DFT results

- FeSi-type ruthenium monosilicide: Boltzmann transport at a constant relaxation time (r²SCAN's bands fitted to HSE06's, with spin-orbit coupling) p-type Fermi surface complexity factor Nv*K* (10²¹ cm⁻³, 600 K) 2.7